Computed values

Crystal	Space group	Case	Theory	Result
MgZn₄CdS₆	C2	-	PBE0@PBE	calculated E_g^dir 3.955 eV
InBSb₂	P-4m2	+2% biaxial strain in the (001) plane	PBE	cell parameter a 4.192 Å; lattice parameter c 6.164 Å; ρ 5.658 g/cc; avg. NN distance r_NN 2.520 Å; distance from antimony to the closest atom in its first coordination shell 2.426 Å; largest Sb–ligand distance in the first coordination shell 2.426 Å